DFT results

Q: What does r²SCAN give for RbHB2P2O9 (space group P21/c) (at 600 K)?
A: The lattice thermal conductivity within one 100 nm grain (a) is 1.5 W/(m K), the lattice thermal conductivity within one 100 nm grain (b) is 1.2 W/(m K) and the lattice thermal conductivity within one 100 nm grain (c) is 1.3 W/(m K).

Q: What does r2SCAN+U give for angelellite (Fe$_4$O$_3$(AsO$_4$)$_2$) (T = 300 K)?
A: The lattice thermal conductivity within one 100 nm grain (a) is 4.3 W/(m K), the lattice thermal conductivity within one 100 nm grain (b) is 4.8 W/(m K) and the lattice thermal conductivity within one 100 nm grain (c) is 3.5 W/(m K).

Q: What does r²SCAN give for orthorhombic CdGaON (space group Pca2$_1$, no. 29) (T = 600 K)?
A: The lattice thermal conductivity within one 100 nm grain (a) is 3.5 W/(m K), the lattice thermal conductivity within one 100 nm grain (b) is 3.6 W/(m K) and the lattice thermal conductivity within one 100 nm grain (c) is 4.8 W/(m K).

Task: estimate the r²SCAN result for orthorhombic AgScZrS$_4$ (space group Imma, no. 74) (T = 600 K).
Answer: lattice thermal conductivity within one 100 nm grain (a) 1.1 W/(m K), lattice thermal conductivity within one 100 nm grain (b) 1.0 W/(m K) and lattice thermal conductivity within one 100 nm grain (c) 0.96 W/(m K)

Q: What does r²SCAN give for orthorhombic Sr$_4$AlTaO$_8$ (space group Cmmm, no. 65) (T = 300 K)?
A: The lattice thermal conductivity within one 100 nm grain (a) is 4.7 W/(m K), the lattice thermal conductivity within one 100 nm grain (b) is 3.5 W/(m K) and the lattice thermal conductivity within one 100 nm grain (c) is 4.6 W/(m K).

Task: estimate the r2SCAN+rVV10 result for tetragonal PrTeCl (space group P4/nmm, no. 129) (T = 300 K).
Answer: lattice thermal conductivity within one 100 nm grain (a) 4.0 W/(m K), lattice thermal conductivity within one 100 nm grain (b) 4.0 W/(m K) and lattice thermal conductivity within one 100 nm grain (c) 2.7 W/(m K)

Task: estimate the r²SCAN result for KZn4AsP2 (space group R-3m) (at 300 K).
Answer: lattice thermal conductivity within one 100 nm grain (a) 1.8 W/(m K), lattice thermal conductivity within one 100 nm grain (b) 1.8 W/(m K) and lattice thermal conductivity within one 100 nm grain (c) 0.52 W/(m K)

Task: estimate the r2SCAN+U result for orthorhombic Mg$_2$MnO$_4$ (space group Cmmm, no. 65) (T = 300 K).
Answer: lattice thermal conductivity within one 100 nm grain (a) 9.6 W/(m K), lattice thermal conductivity within one 100 nm grain (b) 8.2 W/(m K) and lattice thermal conductivity within one 100 nm grain (c) 27 W/(m K)

Task: estimate the r²SCAN result for tetragonal CaHfV$_2$O$_8$ (space group I$\bar{4}$m2, no. 119) (T = 300 K).
Answer: lattice thermal conductivity within one 100 nm grain (a) 3.5 W/(m K), lattice thermal conductivity within one 100 nm grain (b) 3.5 W/(m K) and lattice thermal conductivity within one 100 nm grain (c) 4.1 W/(m K)

Q: What does r2SCAN+rVV10 give for monoclinic Ba$_2$Sn$_3$S$_8$ (space group C2/m, no. 12) (T = 300 K)?
A: The lattice thermal conductivity within one 100 nm grain (a) is 1.4 W/(m K), the lattice thermal conductivity within one 100 nm grain (b) is 1.4 W/(m K) and the lattice thermal conductivity within one 100 nm grain (c) is 1.8 W/(m K).

Q: What does r²SCAN give for orthorhombic Sc$_3$O$_2$F$_5$ (space group Pnma, no. 62) (T = 600 K)?
A: The lattice thermal conductivity within one 100 nm grain (a) is 3.3 W/(m K), the lattice thermal conductivity within one 100 nm grain (b) is 2.0 W/(m K) and the lattice thermal conductivity within one 100 nm grain (c) is 2.4 W/(m K).

Task: estimate the r²SCAN result for orthorhombic PrPS (space group Pnma, no. 62) (T = 600 K).
Answer: lattice thermal conductivity within one 100 nm grain (a) 2.3 W/(m K), lattice thermal conductivity within one 100 nm grain (b) 3.2 W/(m K) and lattice thermal conductivity within one 100 nm grain (c) 1.2 W/(m K)

Q: What does r²SCAN give for Ba3Ge6O9N4 (space group P3) (at 600 K)?
A: The lattice thermal conductivity within one 100 nm grain (a) is 1.1 W/(m K), the lattice thermal conductivity within one 100 nm grain (b) is 1.1 W/(m K) and the lattice thermal conductivity within one 100 nm grain (c) is 0.75 W/(m K).

Task: estimate the r²SCAN result for orthorhombic Ca$_2$BN$_2$Cl (space group Pnma, no. 62) (T = 300 K).
Answer: lattice thermal conductivity within one 100 nm grain (a) 2.3 W/(m K), lattice thermal conductivity within one 100 nm grain (b) 4.9 W/(m K) and lattice thermal conductivity within one 100 nm grain (c) 2.2 W/(m K)

Task: estimate the r2SCAN+U result for FeCrO3 (space group R-3) (at 600 K).
Answer: lattice thermal conductivity within one 100 nm grain (a) 5.4 W/(m K), lattice thermal conductivity within one 100 nm grain (b) 5.4 W/(m K) and lattice thermal conductivity within one 100 nm grain (c) 5.0 W/(m K)

Task: estimate the r²SCAN result for hexagonal BaGa(BO$_3$)F$_2$ (space group P6$_3$/m, no. 176) (T = 600 K).
Answer: lattice thermal conductivity within one 100 nm grain (a) 1.3 W/(m K), lattice thermal conductivity within one 100 nm grain (b) 1.3 W/(m K) and lattice thermal conductivity within one 100 nm grain (c) 1.1 W/(m K)

Task: estimate the r²SCAN result for tetragonal La$_2$MnZnAs$_2$O$_2$ (space group P$\bar{4}$m2, no. 115) (T = 600 K).
Answer: lattice thermal conductivity within one 100 nm grain (a) 3.6 W/(m K), lattice thermal conductivity within one 100 nm grain (b) 3.6 W/(m K) and lattice thermal conductivity within one 100 nm grain (c) 1.1 W/(m K)

Task: estimate the r2SCAN+U result for orthorhombic La$_2$CrSbO$_7$ (space group Imma, no. 74) (T = 300 K).
Answer: lattice thermal conductivity within one 100 nm grain (a) 2.9 W/(m K), lattice thermal conductivity within one 100 nm grain (b) 3.3 W/(m K) and lattice thermal conductivity within one 100 nm grain (c) 2.8 W/(m K)

Q: What does r2SCAN+U give for monoclinic MgMnGe$_2$O$_6$ (space group C2/c, no. 15) (T = 600 K)?
A: The lattice thermal conductivity within one 100 nm grain (a) is 2.9 W/(m K), the lattice thermal conductivity within one 100 nm grain (b) is 2.5 W/(m K) and the lattice thermal conductivity within one 100 nm grain (c) is 3.9 W/(m K).

Q: What does r²SCAN give for monoclinic Sr$_2$InOsO$_6$ (space group P2$_1$/c, no. 14) (T = 600 K)?
A: The lattice thermal conductivity within one 100 nm grain (a) is 2.0 W/(m K), the lattice thermal conductivity within one 100 nm grain (b) is 1.9 W/(m K) and the lattice thermal conductivity within one 100 nm grain (c) is 2.0 W/(m K).

Task: estimate the r²SCAN result for orthorhombic palladium tetrafluoride (space group Fdd2, no. 43) (T = 600 K).
Answer: lattice thermal conductivity within one 100 nm grain (a) 1.6 W/(m K), lattice thermal conductivity within one 100 nm grain (b) 2.1 W/(m K) and lattice thermal conductivity within one 100 nm grain (c) 1.1 W/(m K)

Q: What does r2SCAN+U give for orthorhombic Mg$_3$Mn$_2$O$_8$ (space group Cmce, no. 64) (T = 300 K)?
A: The lattice thermal conductivity within one 100 nm grain (a) is 6.1 W/(m K), the lattice thermal conductivity within one 100 nm grain (b) is 4.7 W/(m K) and the lattice thermal conductivity within one 100 nm grain (c) is 6.2 W/(m K).

Q: What does r2SCAN+U give for orthorhombic MgMnSnO$_4$ (space group Imma, no. 74) (T = 600 K)?
A: The lattice thermal conductivity within one 100 nm grain (a) is 4.4 W/(m K), the lattice thermal conductivity within one 100 nm grain (b) is 5.7 W/(m K) and the lattice thermal conductivity within one 100 nm grain (c) is 4.4 W/(m K).

Q: What does r2SCAN+rVV10 give for orthorhombic Al$_5$Sb$_3$Te$_3$ (space group Pmm2, no. 25) (T = 600 K)?
A: The lattice thermal conductivity within one 100 nm grain (a) is 4.0 W/(m K), the lattice thermal conductivity within one 100 nm grain (b) is 1.6 W/(m K) and the lattice thermal conductivity within one 100 nm grain (c) is 2.0 W/(m K).

Q: What does r²SCAN give for trigonal CdZnO$_2$ (space group P3m1, no. 156) (T = 300 K)?
A: The lattice thermal conductivity within one 100 nm grain (a) is 9.1 W/(m K), the lattice thermal conductivity within one 100 nm grain (b) is 9.1 W/(m K) and the lattice thermal conductivity within one 100 nm grain (c) is 6.0 W/(m K).

Q: What does r²SCAN give for orthorhombic CuPSe (space group Pnma, no. 62) (T = 300 K) (remark: metallic, and in good metals electrons carry most of the heat; the lattice part leaves out scattering by electrons, so may be too high)?
A: The lattice thermal conductivity within one 100 nm grain (a) is 3.6 W/(m K), the lattice thermal conductivity within one 100 nm grain (b) is 4.8 W/(m K) and the lattice thermal conductivity within one 100 nm grain (c) is 3.5 W/(m K).

Q: What does r2SCAN+U give for Ba2MnNbO6 (space group I4/mmm) (at 600 K)?
A: The lattice thermal conductivity within one 100 nm grain (a) is 3.1 W/(m K), the lattice thermal conductivity within one 100 nm grain (b) is 3.1 W/(m K) and the lattice thermal conductivity within one 100 nm grain (c) is 2.2 W/(m K).

Task: estimate the r²SCAN result for monoclinic Ag$_2$AlCr$_2$S$_6$ (space group C2/m, no. 12) (T = 300 K).
Answer: lattice thermal conductivity within one 100 nm grain (a) 4.5 W/(m K), lattice thermal conductivity within one 100 nm grain (b) 3.3 W/(m K) and lattice thermal conductivity within one 100 nm grain (c) 4.5 W/(m K)

Task: estimate the r²SCAN result for MgSnN2 (space group Pna21) (at 300 K).
Answer: lattice thermal conductivity within one 100 nm grain (a) 12 W/(m K), lattice thermal conductivity within one 100 nm grain (b) 12 W/(m K) and lattice thermal conductivity within one 100 nm grain (c) 15 W/(m K)

Task: estimate the r2SCAN+rVV10 result for HgZnTe2 (space group P-4m2) (at 300 K).
Answer: lattice thermal conductivity within one 100 nm grain (a) 1.3 W/(m K), lattice thermal conductivity within one 100 nm grain (b) 1.3 W/(m K) and lattice thermal conductivity within one 100 nm grain (c) 0.75 W/(m K)

Q: What does r2SCAN+U give for orthorhombic Co$_2$AlO$_4$ (space group Imma, no. 74) (T = 300 K)?
A: The lattice thermal conductivity within one 100 nm grain (a) is 20 W/(m K), the lattice thermal conductivity within one 100 nm grain (b) is 20 W/(m K) and the lattice thermal conductivity within one 100 nm grain (c) is 18 W/(m K).

Q: What does r²SCAN give for tetragonal SrMgSbF (space group P4/nmm, no. 129) (T = 300 K)?
A: The lattice thermal conductivity within one 100 nm grain (a) is 2.9 W/(m K), the lattice thermal conductivity within one 100 nm grain (b) is 2.9 W/(m K) and the lattice thermal conductivity within one 100 nm grain (c) is 1.4 W/(m K).